First-principles data

Q: What does r2SCAN+rVV10 give for the reaction NH3(g) → NH2* + H* (dissociative adsorption) at the two atoms of one dimer (bare Si and bare Si) on clean Si(001)-2×1 (2.36 nm² cell)?
A: The change in activation energy on including ZPE, with the adsorbed state as the initial state is -0.20 eV, the ZPE correction to the transition state energy, referenced to the separated reactants is -0.06 eV, the change in the pre-reaction adsorption energy on including ZPE is 0.14 eV and the ZPE(product) − ZPE(separated reactants) is 0.00 eV.

Task: estimate the r2SCAN+rVV10 result for the reaction SiCl2(g) + H* → SiHCl2* (insertion in a surface bond) at a surface Si atom on H-covered Si(001)-2×1, with one Ge atom just under the site (2.36 nm² cell).
Answer: change in activation energy on including ZPE, with the adsorbed state as the initial state -0.02 eV, ZPE correction to the transition state energy, referenced to the separated reactants 0.00 eV, change in the pre-reaction adsorption energy on including ZPE 0.01 eV and ZPE(product) − ZPE(separated reactants) 0.07 eV

Q: What does r2SCAN+rVV10 give for the reaction O-H* + SiMe2(NMe2)2 → O-SiMe2(NMe2)* + HNMe2 (first ligand exchange) on hydroxylated (0001) surface of α-Al<sub>2</sub>O<sub>3</sub> with a bridging OH density of 15.3 nm⁻² (1.37 nm² cell)?
A: The change in activation energy on including ZPE, with the adsorbed state as the initial state is -0.01 eV, the ZPE correction to the transition state energy, referenced to the separated reactants is -0.01 eV, the change in the pre-reaction adsorption energy on including ZPE is 0.00 eV and the ΔE<sub>ZPE</sub> of the overall reaction, from separated reactants to separated products is 0.02 eV.

Q: What does r2SCAN+rVV10 give for the etch step (*O)2Si(OH)2 + HF(g) → (*O)SiF(OH)2 + *OH (HF breaking the Si-O back bond, with a neighbouring group of the surface as the proton's relay) on amorphous SiO<sub>2</sub> (4.1 OH/nm²) (at a site where one Si atom starts bonded to O at 1.60, O at 1.63, O at 1.64, O at 1.64 Å, 1.45 nm² cell) (remark: one patch of a glass that a learned potential made; one site of one small amorphous model; the surface is metastable, as it has a lower form)?
A: The ZPE(TS) − ZPE(adsorbed state) is -0.01 eV, the ZPE correction to the transition-state energy (vs. separated reactants) is 0.06 eV, the ZPE contribution to the adsorption energy of the unreacted adsorbed state is 0.08 eV and the ZPVE correction to ΔE<sub>rxn</sub> (product relative to separated reactants) is 0.08 eV.

Task: estimate the r2SCAN+rVV10 result for the reaction GeCl4(g) → GeCl3* + Cl* (dissociative adsorption; the two halves go to facing atoms of two dimer rows) at whichever two nearby dimer atoms give the lowest path (bare Ge and bare Ge) on clean germanium (001) surface with a 2×1 reconstruction (2.56 nm² cell).
Answer: change in activation energy on including ZPE, with the adsorbed state as the initial state -0.01 eV, ZPE correction to the transition state energy, referenced to the separated reactants 0.00 eV, change in the pre-reaction adsorption energy on including ZPE 0.01 eV and ZPE(product) − ZPE(separated reactants) 0.01 eV

Task: estimate the r2SCAN+rVV10 result for the reaction SiH2(g) + H* → SiH3* (insertion in a surface bond) at a surface C atom on 4H-polytype SiC(000-1) covered by H (0.98 nm² cell).
Answer: change in activation energy on including ZPE, with the adsorbed state as the initial state -0.02 eV

Q: What does r2SCAN+rVV10 give for the reaction O-H* + AlMe3 → O-AlMe2* + CH4 (first ligand exchange) on hydroxylated monoclinic HfO2(001), with 7.6 bridging OH per nm² (1.06 nm² cell)?
A: The change in zero-point energy from the adsorbed initial state to the transition state is -0.12 eV, the ZPE correction to the TS energy (relative to separated reactants) is -0.02 eV, the vibrational zero-point contribution to the adsorption energy ΔE<sub>ads</sub> in the pre-reaction complex is 0.10 eV and the zero-point contribution to the reaction energy, with reactants and products each at infinite separation is 0.05 eV.

Task: estimate the r2SCAN+rVV10 result for the etch step *NbF3 + *F → NbF4(g) (the Nb is an adatom, and takes F from the terrace) on Nb(110) with 0.8 F/nm² on the terrace (1.23 nm² cell).
Answer: ZPVE correction to the reaction barrier -0.03 eV

Task: estimate the r2SCAN+rVV10 result for the reaction BH3(g) → BH2* + H* (dissociative adsorption; BH2 goes to the Sn atom and H to the Ge atom) at the two atoms of one dimer (bare Ge and bare Sn) on otherwise H-covered Ge(001)-2×1 (2.56 nm² cell).
Answer: change in activation energy on including ZPE, with the adsorbed state as the initial state -0.06 eV, ZPE correction to the transition state energy, referenced to the separated reactants 0.03 eV, change in the pre-reaction adsorption energy on including ZPE 0.08 eV and ZPE(product) − ZPE(separated reactants) 0.06 eV

Task: estimate the r2SCAN+rVV10 result for the reaction O-H* + ZnCl2 → O-ZnCl* + HCl (first ligand exchange) on hydroxylated cubic bixbyite In<sub>2</sub>O<sub>3</sub>(111) with 3.4 bridging OH groups per nm² (1.78 nm² cell).
Answer: change in activation energy on including ZPE, with the adsorbed state as the initial state -0.12 eV, ZPE correction to the transition state energy, referenced to the separated reactants -0.09 eV, change in the pre-reaction adsorption energy on including ZPE 0.03 eV and ΔE<sub>ZPE</sub> of the overall reaction, from separated reactants to separated products -0.11 eV

Task: estimate the r2SCAN+rVV10 result for the reaction PH3(g) + CH3* → PH2* + CH4(g) (exchange with a surface group; the molecule's H atom bonds to the surface group's C atom, and the rest of the molecule stays on the surface) at a surface Ga atom on otherwise clean GaAs(001)-c(4×4)α (a neighbouring As bears H, the dimer is the middle one of its block, 1.28 nm² cell).
Answer: change in activation energy on including ZPE, with the adsorbed state as the initial state -0.09 eV, ZPE correction to the transition state energy, referenced to the separated reactants -0.02 eV, change in the pre-reaction adsorption energy on including ZPE 0.07 eV and ΔE<sub>ZPE</sub> of the overall reaction, from separated reactants to separated products 0.05 eV